First-principles data

Compound & Space group & Case & Functional & Remark & Magnetic moment [μ_B/atom] \\
\hline
UPAs & P4/nmm & - & MVS & - & 0.61 \\
MgSnCoF6 & P312 & - & hybrid DFT (HSE06) & - & 0.33 \\
BaFeSi3 & - & (100)-oriented film, slab thickness of about 8 Å, surface indexed in the ordered cell & DFT (PBEsol) & - & 0.22 \\
MnFe2Ni & R-3m & (11-20) surface, 4.9 Å film & DFT (PBEsol) & doubtful & 1.42 \\